The reaction Al* + 3 F* + pyridine(g) → Al vacancy + AlF3(py)(g) (py = pyridine) at a top Al atom (originally bonded to 5 F) on amorphous form of AlF3 (A = 1.39 nm² per surface cell) was studied in RPBE//r2SCAN+rVV10 (remark: not checked against measurements; one site of one small amorphous model), where its overall reaction energy per atom removed equals 0.89 eV. Within ωB97M-V//r2SCAN+rVV10, the reaction Zr* + 4 F* + 4 CF3COOH(g) → Zr vacancy + Zr(CF3COO)4(g) + 4 HF(g) at a top Zr atom (originally bonded to 6 F; already out on the surface, 6.4 Å from its lattice site) on fluorinated m-ZrO2(-111) with 18.0 F/nm² (restructured surface, 1.33 nm² supercell) (remark: r2SCAN+rVV10 missed its lab check on which materials etch; the surface has many rebuilt forms, and lower ones may exist; the surface is metastable, as it has a lower form) is found to have an overall reaction energy per atom removed of 3.25 eV. Within r2SCAN+rVV10, the etch reaction ScF3(s) + 3 NH3(g) → Sc(NH2)3(g) + 3 HF(g) of ScF3(s) [Pm-3m] is found to have an overall reaction energy per atom removed of 7.94 eV.